1. the reaction AlH2I* → AlHI* + H* on Cu(111): rev-vdW-DF2 (remark: this method missed its lab check) forward barrier E$_{a}$,fwd, referenced to the adsorbed reactant 0.09 eV, apparent activation barrier, referenced to the gas-phase reactant -1.88 eV
2. amorphous Ga-Zn oxide (Ga:Zn = 1:2), Zn atom (bonded to 4 O; 3.54 Å from the defect) at interstitial H (charge -1; as H on metal; nearest metals Zn at 1.7 Å, Zn at 1.7 Å, Zn at 2.8 Å, Ga at 2.8 Å and Zn at 3.1 Å): HSE06 on r2SCAN geometries (remark: such values missed their lab check; a learned potential made the glass; usually not the lowest form at this charge) ⁶⁷Zn quadrupolar coupling constant C_Q -20.6 MHz
3. InGaZnO$_{4}$ with an amorphous structure, O atom (bonded to 2 Ga and 1 Zn; 3.70 Å from the defect) at an O vacancy holding one H (charge +1; as H on metal; the missing O was bonded to 2 Ga and 2 Zn; nearest metals Zn at 1.7 Å, Ga at 1.7 Å, Ga at 2.3 Å, Zn at 2.6 Å and Zn at 3.6 Å): LAK on r2SCAN geometries (remark: such values missed their lab check; a learned potential made the glass) electric quadrupole coupling constant C_Q of the O-17 nucleus 4.45 MHz
4. mono-F-terminated Si(100)-(2×1) (one F bonded to each dimer atom), etch step (*Si)2(*SiF)GeF + F(g) → (*Si)2GeF2 + *SiF• (F• breaking the Ge-Si dimer bond, from the Ge side; Ge in place of the reacting Si atom), 1.18 nm² supercell: RPBE//r2SCAN+rVV10 (remark: not checked against measurements) reaction energy relative to the separated reactants -2.80 eV
5. NHCHCHNH(a) → NHCHCHN(a) + H(a) on NiAl(110)-Al/Ni: rev-vdW-DF2 TS N···H distance (bond cleavage) 1.46 Å, rigid-slab imaginary frequency at the first-order saddle point, given as a positive number 1077 cm^-1, net Bader charge of the adsorbate at the transition state -1.36 e, ΔZPE‡ (forward) -0.17 eV
6. the reaction CCO* → CO* + C* on Ir(211): r2SCAN+rVV10//rev-vdW-DF2 (remark: not checked against measurements) reaction energy with each species adsorbed separately -1.23 eV
7. gas-phase dissociation CF3C≡CF⁺ → CF3 + C2F⁺, parent molecule: tetrafluoropropyne: ωB97M-V//ωB97X-D3(BJ) (remark: not checked against measurements) energy change on dissociation at 0 K 4.91 eV
8. Hf$_{0.5}$Zr$_{0.5}$O$_{2}$ with the monoclinic P21/c structure and dual cation substitution by In (6.25%) and Ta (6.25%), fully relaxed, single Hf$_{14}$Zr$_{14}$In$_{2}$Ta$_{2}$O$_{64}$ SQS: DFT-LDA (remark: not checked against measurements) shortest pseudocubic lattice parameter 5.063 Å, length of the middle pseudocubic axis 5.158 Å, long-axis lattice parameter of the pseudocubic cell 5.223 Å
9. bare Ru(0001), tetrakis(dimethylamido)hafnium adsorbed on a full inhibitor layer of pivalic acid (bound by tBuCOOH → C5H9O2* + ½ H2; 3.8 per nm²), less one molecule per cell,, 1.57 nm² cell, gas at 10 Pa: transition-state theory on rev-vdW-DF2//r2SCAN+rVV10 (remark: not checked against measurements; with estimated vibrations) log10 of the equilibrium fractional coverage by the intact molecule at 250 °C, ignoring reactions -8.0
10. *SiClI → *SiCl + *I on C54-TiSi$_{2}$(111) (Si-terminated): RPBE//rev-vdW-DF2 forward barrier E$_{a}$,fwd, referenced to the adsorbed reactant 0.55 eV
11. HBr adsorbed on bare W(110), coverage 0.88 per nm², intact: RPBE (remark: the same calculation in r2SCAN+rVV10 missed its lab check; at best metastable, as a reacted form is lower in r2SCAN+rVV10) adsorption energy, defined as E(adsorbate/surface) − E(surface) − E(free adsorbate) -0.03 eV
12. freestanding (111)-oriented HfO$_{2}$ thin film 6 cation layers thick, cut from the ferroelectric orthorhombic Pca2_1 phase, polar along c, both faces bare: r2SCAN on r2SCAN+rVV10 geometries (remark: not checked against measurements; includes the effect of the field from its faces' net charge) surface excess energy per unit area relative to the parent crystal, averaged over both sides 1.538 J/m², energy difference E − E$_{m}$ (m: bulk monoclinic P21/c phase) 420.9 meV per cation